{"formula": "interstitial F at the Σ5 (310)[001] symmetric tilt grain boundary in rock-salt TiN", "case": "preferred segregation site, areal solute density 1/0.57 nm⁻²", "xc": "r²SCAN", "shortest F-Ti distance from the solute [Å]": 1.90, "shortest F-N distance from the solute [Å]": 2.22, "Bader charge of the F solute [e]": -0.80, "Voronoi volume of the F solute [Å³]": 10.6}